Simulation summary

Q: What does r2SCAN meta-GGA give for a Ga atom (neighbours O at 1.80, 1.81, 1.87 and 1.91 Å; nearest metal Zn at 2.81 Å; 4.84 Å from the defect) at an O vacancy holding one H (charge 0; as H on metal; the missing O was bonded to 1 In, 1 Ga and 1 Zn; nearest metals Zn at 2.1 Å, Ga at 2.2 Å, In at 2.3 Å, Zn at 2.8 Å and In at 3.0 Å) in a-InGaZnO₄ at a low density of 5.24 g/cm³ (remark: not checked against measurements; a learned potential made the glass; this method's Ga and In couplings were 30 to 70% too small in two measured radicals; the isotropic part lacks core polarization; this form is never the stable one in HSE06)?
A: The ⁶⁹Ga isotropic hyperfine coupling constant is 60.7 MHz, the principal value of A(⁶⁹Ga) with the smallest magnitude is 57.4 MHz, the ⁶⁹Ga HFC tensor principal value of intermediate magnitude is 57.8 MHz and the ⁶⁹Ga hyperfine coupling Azz (largest-magnitude principal value) is 67.0 MHz.